We ran ωB97X-D3(BJ) on the reactant complex of the gas-phase ligand exchange ScBr3 + Ga(CH3)3 → Sc(CH3)Br2 + Ga(CH3)2Br (singlet) and found that its Ga-Br distance (bond that the reaction forms) is 5.42 Å and its Ga-Br Mayer bond order (bond that the reaction forms) is 0.00.